First-principles data

Al₂BAs₃ (11-20) (P3m1), 3.8 Å thin film
functional: PBE
remark: doubtful: it includes the strain energy of another functional's geometry
γ_surf: 0.41 J/m^2

Co₆NbGe₆ (10-11) (P6/mmm), 7.5 Å thin film
functional: PBEsol
⟨dNN⟩: 2.380 Å
vertical distance between the film's topmost and bottommost nuclei: 6.281 Å
shortest interatomic distance: 2.265 Å